We ran revTPSS on C15 MgCu₂ and found that its speed of sound for longitudinal waves is 5.26 km/s, its transverse sound speed c_T is 2.74 km/s and its Debye temperature is 378 K. In experiments on MgCu2 (Fd-3m), the Debye temperature is 336 K (C15, from elastic constants).